First-principles data

ordered AlP0.25As0.75 in Amm2 by PET-OMAD-S+D3(BJ) (machine-learned potential) -> Voigt–Reuss–Hill shear modulus 37.16 GPa, Hill-averaged Young's modulus 96.04 GPa, polycrystalline Poisson's ratio ν (Hill average) 0.292, H_V (empirical estimate) 5.611 GPa, speed of sound (longitudinal, polycrystalline) 6.025 km s⁻¹, S-wave velocity of the polycrystalline material 3.264 km s⁻¹
Co2SrB2 in Fddd by PET-OMat-S (machine-learned potential) -> bulk modulus B_0 135 GPa